DFT results

compound, symmetry, system, theory, remark, result
trigonal Ni2In3, P-3m1, r2SCAN-optimized geometry, r2SCAN + SOC + Boltzmann transport with a constant relaxation time, the same calculation in r2SCAN missed its lab check on Hall coefficients for a constant mean free path, "normal Hall coefficient at 295 K (low field along a, negative for n-type conduction) 2.98 ×10⁻¹⁰ m³/C; normal Hall coefficient at 295 K in a weak magnetic field parallel to c (negative for n-type conduction) 4.23 ×10⁻¹⁰ m³/C; direction-averaged initial slope dρ_H/dB of the ordinary Hall resistivity at 295 K (negative if electron-like) 3.40 ×10⁻¹⁰ m³/C"
orthorhombic LuRuB4, Pbam, "r2SCAN-relaxed structure, c < a < b", r2SCAN + Boltzmann transport with a constant relaxation time, this method missed its lab check on Hall coefficients for a constant mean free path, "normal Hall coefficient at 295 K (low field along a, negative for n-type conduction) -4.20 ×10⁻¹⁰ m³/C; ordinary low-field Hall coefficient RH for B ∥ b at 295 K (negative for electrons) -4.67 ×10⁻¹⁰ m³/C; normal Hall coefficient at 295 K in a weak magnetic field parallel to c (negative for n-type conduction) -9.12 ×10⁻¹⁰ m³/C; direction-averaged initial slope dρ_H/dB of the ordinary Hall resistivity at 295 K (negative if electron-like) -6.00 ×10⁻¹⁰ m³/C"